Calculated properties

TASK run on tin difluoride (SnF2) (space group No. 225) finished: calculated E_gap = 4.58 eV
HSE run on PbSnO2, two-dimensional (2D) nanosheet, -1.5% uniaxial strain along the shortest lattice vector (remark: doubtful) finished: CBM depth below vacuum = 3.01 eV